With DFT (PBEsol), we obtain for triclinic Pt3 S2 Se6 [#1] (remark: doubtful: the cell and its end members may not have kept one structure) an energy of mixing from Pt3Se8 and Pt3S8 in the R-3 structure of 4.592 meV/atom.